Simulation summary

According to HSEsol, LaScPt2Zn [I-4m2] (-1.5% biaxial strain in the (001) plane) has a lowest optical phonon at the zone centre (negative if imaginary) of 75.49 cm⁻¹.